DFT results

a single Al adatom at an A step (with a square microfacet) of Co(0001) was studied in RPBE (remark: the same calculation in r2SCAN+rVV10 missed its lab check on metal adatoms), where its adsorption energy at the step's foot, from the free atom (negative if bound) equals -3.949 eV.
A Ga atom (bonded to 5 O; 3.70 Å from the defect) at an O vacancy holding one H (charge -1; as H on metal; the missing O was bonded to 1 In and 2 Zn; nearest metals Zn at 1.7 Å, Zn at 1.9 Å, In at 2.3 Å, Ga at 3.3 Å and Ga at 3.7 Å) in a-InGaZnO (In:Ga:Zn = 1:2:1) was studied in LAK on r2SCAN geometries (remark: such values missed their lab check; a learned potential made the glass; metals trap two of the electrons, and in HSE06 such forms are almost never as stable as charge +1; the sign means little, as η is near 1), where its quadrupole coupling C_Q of ⁷¹Ga equals -15.5 MHz.
A surface Cl atom (bonded to Al of the adsorbate; 2.4 Å above the adsorbate-free surface's top heavy atom) beside reacted AlMe2(OiPr) (split into C4H10AlClO (with Cl from the slab, with no bond to the surface) and CH3 (on Ge)) on Cl/Si0.5Ge0.5(100)-(2×1) with two Cl per dimer, one on each atom (surface concentration Γ = 0.82 nm⁻²) was studied in PBEsol ΔSCF on r2SCAN+rVV10 geometries (remark: its lab check passed, but had no case like this; one random arrangement of the alloy; other products may be lower), where its core-level Cl 2p3/2 binding energy (from the vacuum level of the adsorbate-free surface, calibrated to one measured line) equals 204.42 eV.
Within r2SCAN meta-GGA, a Ga atom (bonded to 4 O; 3.05 Å from the defect) at an O vacancy with one H 4.1 Å away (charge +1; as H on metal; the missing O was bonded to 2 Ga and 1 Zn; the metals nearest to the vacant site are Zn at 2.0 Å, Ga at 2.5 Å, Ga at 3.3 Å, In at 3.6 Å and In at 3.7 Å) in a-InGaZnO4 at a low density of 4.75 g/cm³ (remark: such values missed their lab check; a learned potential made the glass; includes a lasting rearrangement of the glass) is found to have a quadrupole coupling C_Q of ⁷¹Ga of -9.7 MHz and a field-gradient asymmetry η of 0.69.
Within r2SCAN meta-GGA, V_O defect in the interface region of a-HfO2 on a-SiO2, interface model 2 (z = 0.3 Å into amorphous HfO2, with z = 0 at interface 1) (remark: one site in one model; a metastable level in HSE06; the same calculation in HSE06 missed its lab check) is found to have a transition level above valence band of amorphous HfO2 (+1/0) of 1.92 eV.
Within HSE06 hybrid DFT, a manganese-for-silicon substitution in zinc-blende silicon carbide (3C polytype, charge +1, spin 1, about Td symmetry, nucleus: Si with 4 C at 1.88 to 1.89 Å, 5.35 Å from the atom with the most spin, mean of 12 alike) (remark: may be spin-contaminated; the isotropic part lacks core polarization) is found to have a principal ²⁹Si hyperfine value (smallest in size) of -0.26 MHz, a principal ²⁹Si hyperfine value (middle in size) of -0.30 MHz and a principal ²⁹Si hyperfine value (largest in size) of -0.64 MHz.
Within r2SCAN meta-GGA, As on Al's site at the Al core of the 30° Shockley partial in aluminum arsenide (AlAs) (F-43m) (Burgers vector 1/6⟨112⟩, line along ⟨110⟩, glide plane (111), core structure: glide set, with its core atoms paired along the line, one defect per 16.1 Å of line) (remark: not checked against measurements) is found to have a transition level above the bulk valence band (+2/+1, in the bulk) of 0.39 eV and a transition level above the bulk valence band (+1/0, in the bulk) of 0.87 eV.
SrTiO3 (perovskite, 8 f.u. cell, 4 Ba in place of Sr) (one quasi-random cell, (110) film at -2% biaxial strain, space group Ama2, pseudocubic axes a ≤ b) was studied in DFT (PBEsol) (remark: not checked against measurements; for one orientation of the dopants; omits the quantum motion that keeps real SrTiO3 non-polar; includes local shifts around the defects), where its mean polar displacement of Ti along a equals 0.087 Å, its mean polar displacement of Ti along b equals 0.087 Å and its mean polar displacement of Ti along c equals 0.000 Å.
Within r2SCAN meta-GGA, an O atom (bonded to 2 In and 1 Ga; 2.77 Å from the defect) at an O vacancy holding one H (charge -1; as H on metal; the missing O was bonded to 2 In and 1 Ga; nearest metals Ga at 1.6 Å, In at 2.4 Å, In at 2.5 Å, Ga at 3.2 Å and Ga at 3.4 Å) in amorphous oxide of In and Ga in the atomic ratio 1:2 (remark: not checked against measurements; a learned potential made the glass; metals trap two of the electrons, and in HSE06 such forms are almost never as stable as charge +1; includes a lasting rearrangement of the glass; without the cell's charged background, about 0.2 eV higher per unit of positive charge; with the core hole its sign may differ) is found to have an initial-state O 1s binding-energy shift (relative to its element's mean in the defect-free film) of -0.08 eV and an initial-state O 1s binding-energy shift (relative to the same atom without the defect) of 0.42 eV.
Within r2SCAN meta-GGA, a free-standing 0.63 nm diameter [111] nanowire of triniobium aluminide (Nb3Al) (Pm-3n) (16 atoms per unit cell, composition Al4Nb12) (remark: partly reconstructed from the ideal cut; magnetic here, unlike the bulk, perhaps spuriously) is found to have a mean change in bond length on relaxing from the ideal cut of -5.0 % and a largest distance between nuclei across the wire of 5.2 Å.
A C atom (in C6H17N3Zr; bonded to 3 H and N; one of 5 alike) of the adsorbed product of the step O-Zr(NMe2)3* + O → O-Zr(NMe2)2(NMeCH2)* + OH (earlier: Zr(NMe2)4 binds at O-H and loses NMe2 as HNMe2) on α-cristobalite SiO2(101) surface with 4.9 single silanol groups per nm² (surface concentration Γ = 0.61 nm⁻²) was studied in r2SCAN ΔSCF on r2SCAN+rVV10 geometries (remark: its lab check passed, but had no case like this; the product may have lower forms), where its core-level C 1s binding energy (from the vacuum level of the adsorbate-free surface, calibrated to one measured line) equals 290.72 eV.
the reaction Ta(CH3)3Cl* → Ta(CH3)2Cl* + CH3* on Al-terminated Al3Ta(110) precovered with 2.9 C2H5 per nm² (1.4 nm² surface supercell) was studied in harmonic transition-state theory on RPBE//rev-vdW-DF2 (remark: the saddle has no imaginary mode on a rigid slab), where its log10 of the forward rate constant in s⁻¹ (200 °C) equals 4.7, its log10 of the forward rate constant in s⁻¹ (300 °C) equals 6.3, its log10 of the forward rate constant in s⁻¹ (400 °C) equals 7.4 and its log10 of the backward rate constant in s⁻¹ (300 °C, per site at unit coverages) equals 3.6.
Zr(NEtMe)4 adsorbed on a free monolayer of h-BN (adsorbed without dissociation, 0.74/nm²) was studied in HSE06-D3//r2SCAN+rVV10 (remark: not checked against measurements), where its adsorption energy (negative if bound) equals -0.89 eV.
Within r2SCAN meta-GGA, an O atom (bonded to 2 In and 1 Ga at 1.85 to 2.19 Å) in a-InGaZnO (In:Ga:Zn = 3:2:1) (sample 4, generated by quenching, no defect introduced) (remark: such values missed their lab check; a learned potential made the glass) is found to have a quadrupole coupling C_Q of ¹⁷O of 4.52 MHz and a field-gradient asymmetry η of 0.33.
A C atom (bonded to H and 2 C, and to Pt of the surface; one of 3 alike) of intact adsorbed pyridine on bare Pt(111) slab (surface concentration Γ = 0.94 nm⁻²) was studied in r2SCAN ΔSCF on r2SCAN+rVV10 geometries (remark: its lab check passed, but had no case like this), where its core-level C 1s binding energy (from the Fermi level, calibrated to one measured line) equals 284.33 eV.
The band of the bend of OH bonded to two Hf (the 3rd highest in wavenumber of 4 such; one mode per cell) at the reacting site after the step O-H* + SiCl4 → O-SiCl3* + HCl on hydroxylated monoclinic HfO2(-111), with 2.3 terminal OH and 2.3 bridging OH per nm² (1.3 nm² cell) was studied in DFT (PBEsol) (remark: not checked against measurements; the product may have lower forms; less sure, as it couples to atoms that were held; rough, from few k-points), where its infrared intensity (per cell, summed over both in-plane directions) equals 200 km/mol.
The gallium–gallium complex (Ga(As)–Ga(As)) in gallium(III) arsenide (GaAs) (charge -1, spin 1/2, about C1 symmetry, nucleus: Ga with 3 As at 2.45 to 2.53 Å and 1 Ga at 2.54 Å, 2.54 Å from the atom with the most spin) was studied in r2SCAN on HSE06 geometries (remark: sensitive to the k-mesh), where its net spin on the atom (in its Voronoi cell) equals 0.038 electrons.
The aluminum–magnesium complex (Al(Ga)–Mg(Ga)) in beta-gallium(III) oxide (C2/m) (charge +1, spin 1, on the Ga site with 6 O at a mean 2.00 Å and the Ga site with 6 O at a mean 2.00 Å, about C1 symmetry, nucleus: Ga with 6 O at 1.93 to 2.11 Å, 2.11 Å from the atom with the most spin) was studied in PBEsol on HSE06 geometries (remark: the isotropic part lacks core polarization), where its isotropic ⁶⁹Ga hyperfine coupling a equals -21.3 MHz and its axial ⁶⁹Ga hyperfine coupling b (A∥ = a + 2b) equals 0.20 MHz.
O-deficient site (V_O) with added N close to the a-Al2O3/a-InGaZnO4 interface (z = 2.4 Å into amorphous InGaZnO4, with z = 0 at interface 1) was studied in TASK (remark: one site in one model; a metastable level in HSE06; the defect moves or rebonds away from this site; includes a wider rearrangement of the stack; the same calculation in HSE06 missed its lab check), where its transition level above valence band of amorphous InGaZnO4 (+5/+4) equals 1.36 eV.
An O atom (bonded to 2 In and 1 Ga; 3.34 Å from the defect) at an O vacancy with one H 3.7 Å away (charge -1; as H on metal; the missing O was bonded to 1 In and 2 Ga; the metals nearest to the vacant site are In at 1.5 Å, In at 2.0 Å, In at 2.4 Å, In at 3.3 Å and Ga at 3.3 Å) in amorphous oxide of In and Ga in the atomic ratio 1:1 was studied in LAK on r2SCAN geometries (remark: such values missed their lab check; a learned potential made the glass; it may ionize in a larger cell; metals trap two of the electrons, and in HSE06 such forms are almost never as stable as charge +1), where its quadrupole coupling C_Q of ¹⁷O equals 4.74 MHz.
The etch reaction LaCl3(s) + Hdmae(g) → LaCl2(dmae)(g) + HCl(g) (dmae = 2-dimethylaminoethoxide) of bulk LaCl3 (P63/m) was studied in rev-vdW-DF2//r2SCAN+rVV10 (remark: only r2SCAN+rVV10 has a lab check's verdict), where its overall reaction energy per atom removed equals 2.80 eV.
Au on Sn's site in rutile SnO2 (P42/mnm) (net spin 0 μB at charge +1 and 1 μB at charge 0) was studied in HISS (remark: such values missed their lab check), where its emission width at 0 K (hole capture at charge 0) equals 0.60 eV.
Within r2SCAN meta-GGA, an extra Ca atom in amorphous In2O3 (charge +2, Fermi level at mid-gap, mean over cells' lowest sites) (remark: not checked against measurements; a learned potential made the glass) is found to have a solution energy (against bulk Ca) of -5.66 eV and a solution energy (against a free Ca atom) of -7.77 eV.
Within HSE06 on r2SCAN geometries, an In atom (bonded to 5 O at 2.05 to 2.24 Å) in amorphous In-Zn oxide (In:Zn = 1:3) (defect-free, quenched sample 6) (remark: such values missed their lab check, which had only other elements; a learned potential made the glass; the sign means little, as η is near 1) is found to have a quadrupole coupling C_Q of ¹¹⁵In of 124 MHz.